Simulation summary

compound & space group & system & theory & remark & result \\
\hline
tetragonal Ta$_2$VPd$_9$ & P4/mmm & - & SevenNet-l3i5 (machine-learned potential) & - & bulk modulus 181 GPa \\
orthorhombic Al$_3$N$_2$As & Cmc2$_1$ & ε$_{biax}$ = +0.75% in the (001) plane & TM & - & volume 13 Å³ per atom \\
tetragonal Mo$_2$Ru & I4/mmm & - & DFT-r2SCAN & - & density of states within about 0.2 eV of the Fermi level 1.123 states/eV per atom; mean Fermi velocity 4.480 10⁵ m/s \\
GaAlPAs & Pmm2 & +2.25% biaxial strain in the (100) plane, other dimensions held & DFT-HSE06 & - & calculated smallest direct gap 2.083 eV \\
monoclinic Ag$_3$POSe$_3$ & Cm & - & SevenNet-0 (machine-learned potential) & - & volume 24 Å³ per atom \\
monoclinic V$_5$Pt & C2/m & - & DFT-r2SCAN & - & lowest optical phonon at the zone centre (negative if imaginary) 144.0 cm⁻¹ \\
cubic MnTcF$_6$ & Fm$\bar{3}$m & AFM, alternating (111) planes & DFT-PBEsol & doubtful: a missing or small moment may come from starting with too little spin, or none & density of states within about 0.4 eV of the Fermi level 1.052 states/eV per atom; energy relative to the ferromagnetic start 1193 meV per Mn atom \\
TiAlCu3 & R-3m & R-3m order with 57% unlike pairs & DFT-PBEsol & - & volume 13 Å³ per atom \\